Calculated properties

ordered Sc0.2In0.8N in Cm
functional: DD-RSH-CAM
theoretical widest gap near the Fermi level: 1.495 eV
theoretical gap between filled and empty levels: 1.495 eV

ordered CuInSe1.75S0.25 in Imm2
functional: DFT-PBEsol
volume: 23.7 Å³/atom

MgYPd in P-62m, Ag substituting for Mg, 1 in 9
functional: DFT-HSE06
density of states within about 0.4 eV of the Fermi level: 0.609 states/eV per atom

Cs2Li2TiSe4 in C222
functional: DFT-PBEsol
volume: 29.5 Å³/atom